| Crystal | Case | Method | Result |
|---|---|---|---|
| gaseous GaH3(SMe2) | name: (dimethyl sulfide)trihydridogallium | ωB97X-D3(BJ) | Ga-H distance (center to ligand) 1.577 Å; Ga-S distance 2.466 Å; smallest H-Ga-H angle 118 degrees; largest H-Ga-H angle 119 degrees; smallest H-Ga-S angle 96 degrees; largest H-Ga-S angle 99 degrees |
| gaseous GaH2(NCO) | - | PBE0-D3(BJ) | Ga-H distance (centre to ligand) 1.537 Å; Ga-N distance (centre to ligand) 1.834 Å; intrinsic atomic orbital charge on the central Ga 0.75 e; Bader charge on the central Ga 1.38 e |
| gaseous GaH3 | name: gallium trihydride | ωB97X-D3(BJ) | Ga-H distance (center to ligand) 1.565 Å; H-Ga-H angle 120 degrees |
| gaseous GaH(OtBu) | name: (tert-butoxo)hydridogallium | ωB97X-D3(BJ) | Ga-H distance (center to ligand) 1.599 Å; Ga-O distance 1.793 Å; H-Ga-O angle 112 degrees |
| gaseous GaHI2⁻ | doublet, anion of: hydridodiiodogallium | ωB97X-D3(BJ) | Ga-H distance 1.606 Å; Ga-I distance (center to ligand) 2.621 Å; H-Ga-I angle 107 degrees; I-Ga-I angle 107 degrees |
| gaseous GaH3(NH2Me) | - | PBE0-D3(BJ) | Ga-H distance (centre to ligand) 1.568 Å; Ga-N distance (centre to ligand) 2.131 Å; intrinsic atomic orbital charge on the central Ga 0.28 e; Bader charge on the central Ga 1.20 e |
| gaseous GaH(OiPr) | name: hydrido(isopropoxo)gallium | ωB97X-D3(BJ) | Ga-H distance (center to ligand) 1.599 Å; Ga-O distance 1.795 Å; H-Ga-O angle 112 degrees |
| gaseous [GaH2Br]2 | - | PBE0-D3(BJ) | Ga-H distance (centre to ligand) 1.536 Å; Ga-Br distance (centre to ligand) 2.507 Å; intrinsic atomic orbital charge on the central Ga 0.45 e; Bader charge on the central Ga 1.25 e; distance between the two central atoms 3.360 Å |
| gas-phase ligand-exchange reaction Ga(CH3)3 + AlH(CH3)2 → GaH(CH3)2 + Al(CH3)3 | - | ωB97X-D3(BJ) | Ga-H distance (new bond in the first product) 1.58 Å; Ga-H Mayer bond order (new bond in the first product) 0.94; Hirshfeld charge on the Ga in the first product 0.47 e; Al-C distance (new bond in the second product) 1.96 Å; Al-C Mayer bond order (new bond in the second product) 1.05; Hirshfeld charge on the Al in the second product 0.59 e |